Computed values

formula  system  method  remark  net Bader charge of the adsorbate [e]  ΔΦ (after minus before adsorption) [eV]  largest harmonic frequency of the adsorbed species [cm^-1]
HCOO adsorbed on the Mo(321) surface precovered with 9.0 × 10^14 CO/cm²  A = 1.11 nm²  rev-vdW-DF2  the layer rearranges into a higher form than its reference, and a lower one may exist; the layer has a lower arrangement that the search missed; the search may have missed a lower arrangement of the layer  -0.61  -0.33  3006
SiH2I2 adsorbate on Si-terminated TaSi2(10-12) bearing 15.7 F atoms nm⁻²  A = 1.53 nm²  rev-vdW-DF2  the surface itself rearranges; it may split as it lands; the layer has a lower arrangement that the search missed; the search may have missed a lower arrangement of the layer; may include a further rebuilding of the surface  0.22  -0.68  2227